First-principles data

monoclinic Tl4PuS4 in C2/m; r2SCAN+rVV10; average partial charge on thallium by Bader partitioning: 0.54 e; average partial charge on plutonium by Bader partitioning: 1.94 e; average partial charge on sulfur by Bader partitioning: -1.03 e
monoclinic RaCr5Se8 in C2/m; DFT-r2SCAN; average partial charge on radium by Bader partitioning: 1.51 e; average partial charge on chromium by Bader partitioning: 1.23 e; average partial charge on selenium by Bader partitioning: -0.96 e
RbHgPuTe3 in P21/m; r2SCAN+rVV10; average partial charge on rubidium by Bader partitioning: 0.80 e; average partial charge on mercury by Bader partitioning: 0.07 e; average partial charge on plutonium by Bader partitioning: 1.61 e; average partial charge on tellurium by Bader partitioning: -0.83 e
orthorhombic Cs2P3 in Fmmm; r2SCAN+rVV10; average partial charge on cesium by Bader partitioning: 0.76 e; average partial charge on phosphorus by Bader partitioning: -0.50 e
scheelite-type NaTcO4 in I41/a; DFT-r2SCAN; average partial charge on sodium by Bader partitioning: 0.92 e; average partial charge on technetium by Bader partitioning: 2.63 e; average partial charge on oxygen by Bader partitioning: -0.89 e
hexagonal FeNi in P63/mmc; DFT-r2SCAN; average partial charge on iron by Bader partitioning: 0.22 e; average partial charge on nickel by Bader partitioning: -0.22 e
orthorhombic Nb6Mo5Zn in Immm; DFT-r2SCAN; average partial charge on niobium by Bader partitioning: 0.61 e; average partial charge on molybdenum by Bader partitioning: -0.62 e; average partial charge on zinc by Bader partitioning: -0.53 e
Hf3RuAl3Ge2 in P-62m; DFT-r2SCAN; average partial charge on hafnium by Bader partitioning: 1.42 e; average partial charge on ruthenium by Bader partitioning: -4.03 e; average partial charge on aluminum by Bader partitioning: 1.53 e; average partial charge on germanium by Bader partitioning: -2.41 e
tetragonal Y5Co2Rh in I4/mcm; DFT-r2SCAN; average partial charge on yttrium by Bader partitioning: 1.33 e; average partial charge on cobalt by Bader partitioning: -1.88 e; average partial charge on rhodium by Bader partitioning: -2.88 e
cubic La4Pd12Cu in Im-3m; DFT-r2SCAN; average partial charge on lanthanum by Bader partitioning: 1.54 e; average partial charge on palladium by Bader partitioning: -0.51 e; average partial charge on copper by Bader partitioning: -0.01 e
HfZr2TaN in P4/mmm; DFT-r2SCAN; average partial charge on hafnium by Bader partitioning: 1.10 e; average partial charge on zirconium by Bader partitioning: 1.21 e; average partial charge on tantalum by Bader partitioning: -1.50 e; average partial charge on nitrogen by Bader partitioning: -2.01 e
monoclinic Ti4Au2Ga5 in P2/m; DFT-r2SCAN; average partial charge on titanium by Bader partitioning: 1.18 e; average partial charge on gold by Bader partitioning: -1.14 e; average partial charge on gallium by Bader partitioning: -0.49 e
tetragonal Sr2PtAu3Al4 in P-4m2; DFT-r2SCAN; average partial charge on strontium by Bader partitioning: 1.42 e; average partial charge on platinum by Bader partitioning: -2.05 e; average partial charge on gold by Bader partitioning: -2.40 e; average partial charge on aluminum by Bader partitioning: 1.61 e
monoclinic Cu3AsSeS3 in Cm; DFT-r2SCAN; average partial charge on copper by Bader partitioning: 0.54 e; average partial charge on arsenic by Bader partitioning: 0.88 e; average partial charge on selenium by Bader partitioning: -0.47 e; average partial charge on sulfur by Bader partitioning: -0.68 e
La6C2NF3 in C2/m; DFT-r2SCAN; average partial charge on lanthanum by Bader partitioning: 1.46 e; average partial charge on carbon by Bader partitioning: -2.07 e; average partial charge on nitrogen by Bader partitioning: -1.86 e; average partial charge on fluorine by Bader partitioning: -0.91 e
tetragonal magnesium germanium phosphide (MgGeP2) in P-4m2; DFT-r2SCAN; average partial charge on magnesium by Bader partitioning: 1.62 e; average partial charge on germanium by Bader partitioning: 0.79 e; average partial charge on phosphorus by Bader partitioning: -1.20 e
orthorhombic Ra5Se4S in Immm; r2SCAN+rVV10; average partial charge on radium by Bader partitioning: 1.48 e; average partial charge on selenium by Bader partitioning: -1.47 e; average partial charge on sulfur by Bader partitioning: -1.50 e
monoclinic Sr3Al2Si4 in C2/m; DFT-r2SCAN; average partial charge on strontium by Bader partitioning: 1.32 e; average partial charge on aluminum by Bader partitioning: 1.20 e; average partial charge on silicon by Bader partitioning: -1.59 e
MgIr2Ge in P4/mmm; DFT-r2SCAN; average partial charge on magnesium by Bader partitioning: 1.64 e; average partial charge on iridium by Bader partitioning: -1.08 e; average partial charge on germanium by Bader partitioning: 0.51 e
triclinic C17H12ClNO in P-1; r2SCAN+rVV10; average partial charge on carbon by Bader partitioning: 0.09 e; average partial charge on hydrogen by Bader partitioning: 0.11 e; average partial charge on oxygen by Bader partitioning: -1.27 e; average partial charge on nitrogen by Bader partitioning: -1.35 e; average partial charge on chlorine by Bader partitioning: -0.26 e
tetragonal PbAcO2Br in I4mm; r2SCAN+rVV10; average partial charge on lead by Bader partitioning: 1.29 e; average partial charge on actinium by Bader partitioning: 2.21 e; average partial charge on oxygen by Bader partitioning: -1.35 e; average partial charge on bromine by Bader partitioning: -0.79 e
monoclinic Sr2AuSb2 in C2/m; r2SCAN+rVV10; average partial charge on strontium by Bader partitioning: 1.42 e; average partial charge on gold by Bader partitioning: -0.93 e; average partial charge on antimony by Bader partitioning: -0.95 e
tetragonal Ca2Ru7B8 in P42/m; DFT-r2SCAN; average partial charge on calcium by Bader partitioning: 1.43 e; average partial charge on ruthenium by Bader partitioning: -0.17 e; average partial charge on boron by Bader partitioning: -0.21 e
orthorhombic La2NiRu2 in Immm; DFT-r2SCAN; average partial charge on lanthanum by Bader partitioning: 1.26 e; average partial charge on nickel by Bader partitioning: -0.60 e; average partial charge on ruthenium by Bader partitioning: -0.96 e